Computed values

Calculations on a surface Ir atom (bonded to 9 Ir, and to N of the adsorbate; 0.1 Å above the adsorbate-free surface's top heavy atom; one of 3 alike) beside the adsorbed product of the step Ti(NMe2)3* → Ti(NMe2)2* + NMe2* (earlier: Ti(NMe2)4 dissociates at its bond to NMe2) on clean Ir(111) surface (at a coverage of 0.98/nm²) with r2SCAN ΔSCF on r2SCAN+rVV10 geometries (remark: its lab check passed, but had no case like this; the product may have lower forms) yield a binding energy of the Ir 4f7/2 photoemission line (zero at the Fermi level, calibrated using one measured line) of 60.71 eV, an Ir 4f7/2 chemical shift referenced to the substrate's own Ir 4f7/2 line of -0.10 eV, an Ir 4f7/2 CLS in the initial-state approximation, relative to the substrate peak of -0.20 eV and an Ir 4f7/2 final-state shift vs. the substrate line of 0.10 eV.